Simulation summary

[HSE06 hybrid DFT] Lu2Ni2Al in Immm (remark: not checked against measurements): Fermi surface area summed over both spins = 21.9 Å⁻², mean Fermi velocity = 6.64 ×10⁵ m/s, density of states at the Fermi level = 0.391 states/(eV atom)
[r2SCAN meta-GGA] monoclinic cobalt monogermanide in C2/m (remark: not checked against measurements): Fermi surface area summed over both spins = 25.4 Å⁻², mean Fermi velocity = 4.82 ×10⁵ m/s, density of states at the Fermi level = 0.478 states/(eV atom)
[DFT (PBEsol)] Ca2Pt2Cd in Immm (remark: not checked against measurements): Fermi surface area summed over both spins = 21.4 Å⁻², mean Fermi velocity = 7.25 ×10⁵ m/s, density of states at the Fermi level = 0.430 states/(eV atom)
[r2SCAN+SOC] C14 YOs2 in P63/mmc (remark: not checked against measurements; the lattice has imaginary phonons at 295 K in one or more functionals): Fermi surface area summed over both spins = 23.6 Å⁻², mean Fermi velocity = 2.88 ×10⁵ m/s, density of states at the Fermi level = 1.04 states/(eV atom)